Calculated properties

According to r²SCAN, an H atom (neighbours Zn at 1.69 Å (which has 4 O), Ga at 2.10 Å (4 O); nearest O at 2.20 and 2.25 Å) with the most spin in its sphere at interstitial H (charge 0; as H on metal; nearest metals Zn at 1.7 Å, Ga at 2.1 Å, Zn at 2.8 Å, Ga at 3.2 Å and In at 3.4 Å) in amorphous InGaZnO$_4$ quenched at 3 K/ps (remark: a learned potential made the glass; this form is never the stable one in HSE06) has a one-third of the trace of the ¹H hyperfine tensor of 882 MHz, a smallest-magnitude eigenvalue of the ¹H hyperfine matrix of 879 MHz, a ¹H A-tensor principal value (middle by absolute value) of 882 MHz and a largest-magnitude principal value of the ¹H hyperfine tensor of 885 MHz.